DFT results

[hybrid DFT (HSE06)] AcZn2VN4 (I-42m): calculated E_g = 2.39 eV
[hybrid DFT (HSE06)] ScAgGe (P-62m): calculated E_g = 0.00 eV
[hybrid DFT (HSE06)] MgTiCuIn, thin (110)-oriented layer, ≈11 Å thick, In → Sn substitution at the outermost In sites: calculated E_g = 0.00 eV
[DFT-PBEsol] SrCaSn, thin (110)-oriented layer, ≈11 Å thick, Ca → Mg substitution at the outermost Ca sites: calculated E_g = 0.34 eV
[hybrid DFT (HSE06)] Ag2Al (P21/m), (010) facet, 10.4 Å thick: calculated E_g = 0.00 eV
[r2SCAN+D3(BJ)-ATM] Ti5C3Si2 (C2/m): calculated E_g = 0.00 eV
[DFT-PBEsol] Ir8Pt (I4/mmm), (101) facet, 10.4 Å thick: calculated E_g = 0.00 eV
[hybrid DFT (HSE06)] BeHg3Te4 (I-42m): calculated E_g = 0.82 eV
[PBEsol+DMFT] Hf3Fe2Cu (P4/mmm), (110) facet, 4.4 Å thick: calculated E_g = 0.00 eV
[DFT (r2SCAN)] CaC4O4 (I41/amd), (110) facet, 4.9 Å thick: calculated E_g = 4.02 eV
[r2SCAN+D3(BJ)] RbKSe5 (Cm), (010) facet, 8.4 Å thick: calculated E_g = 1.46 eV
[r2SCAN+SOC] Hf2TaC2N (P3m1), (11-20) facet, 6.4 Å thick: calculated E_g = 0.00 eV